Computed values

1. α-cristobalite SiO₂(101) surface with 4.9 single silanols/nm², etch step (*CH2)(*O)2SiF + HF(g) → (*CH2)(*O)SiF2 + *OH (HF breaking the Si-O back bond; CH2 in place of one of the site's O neighbours), 1.63 nm² surface cell: r²SCAN+rVV10 d(Si–F) of the new bond in the product 1.59 angstrom, d(O–H) of the new bond in the product 0.97 angstrom
2. β-Si₃N₄(0001) with 6.0 × 10^14 cm⁻² NH₂ and 6.0 × 10^14 cm⁻² NH, etch step (*N)2(*NH)Si(NH2) + HF(g) + MeOH(g) → (*N)2(*NH)SiF + CH3OH(g) + NH3(g) (HF replacing NH2, with MeOH as the proton's relay), 1.50 nm² surface cell: r²SCAN+rVV10 bond length of the newly formed Si–F bond in the product state 1.61 angstrom
3. NH₂/H-terminated Si(100)-(2×1) (one of each per dimer, all NH₂ on one side of the row), etch step (*Si)2(*SiH)Si(NH2) + HF(g) + H2O(g) → (*Si)2SiF(NH2) + *SiH2 + H2O(g) (HF breaking the Si-Si dimer bond, with H2O as the proton's relay), 1.18 nm² surface cell: r²SCAN+rVV10 d(Si–F) of the new bond in the product 1.63 angstrom, d(Si–H) of the new bond in the product 1.48 angstrom